DFT results

gaseous MnCp(CO)2(OH2) (name: aquadicarbonyl(cyclopentadienyl)manganese) was studied in PBE0-D3(BJ)//ωB97X-D3(BJ) (remark: not checked against measurements; the double hybrid and the other functionals disagree), where its adiabatic ionisation potential (AIP) equals 6.26 eV and its adiabatic EA (anion relaxes to weakly associated fragments) equals 1.33 eV.
gaseous Ti(CF3)4 (name: tetrakis(trifluoromethyl)titanium) was studied in PBE0-D3(BJ)//ωB97X-D3(BJ) (remark: not checked against measurements; DFT may falsely share the charge between the ion's pieces), where its adiabatic IE to a weakly bound cationic complex of fragments equals 4.37 eV.
Within ωB97M-V//ωB97X-D3(BJ), gaseous WEt5 (name: pentaethyltungsten) (remark: not checked against measurements) is found to have an adiabatic ionisation potential (AIP) of 6.09 eV.
gaseous Se(NH2)(NHtBu) (name: amido(tert-butylamido)selenium) was studied in B2GP-PLYP-D3(BJ)//ωB97X-D3(BJ) (remark: not checked against measurements; the ion is at best metastable), where its adiabatic ionisation potential (AIP) equals 7.35 eV, its EA_ad equals -0.13 eV and its first VDE of the corresponding monoanion equals 1.31 eV.
gaseous Sb(tBu)2 (name: bis(tert-butyl)antimony) was studied in ωB97M-V//ωB97X-D3(BJ) (remark: not checked against measurements), where its adiabatic ionisation potential (AIP) equals 6.97 eV.
Within ωB97M-V//ωB97X-D3(BJ), gaseous Te(NH2)(NHtBu) (name: amido(tert-butylamido)tellurium) (remark: not checked against measurements; the ion is at best metastable) is found to have an adiabatic ionisation potential (AIP) of 7.26 eV.